Computed values

hydroxylated α-Al2O3(0001) surface with 15.3 bridging OH groups per nm², surface O atom (bonded to 2 Al, and to Si of the adsorbate; 0.1 Å above the adsorbate-free surface's top heavy atom) beside the adsorbed product of the step O-H* + SiH2I2 → O-SiH2I* + HI, 0.73 nm⁻² coverage by r2SCAN+rVV10 (remark: the product may have lower forms) -> length of the shortest oxygen–aluminum bond 1.84 Å, maximum O–Al bond length 2.00 Å, O(surface)-Si(adsorbate) bond distance 1.62 Å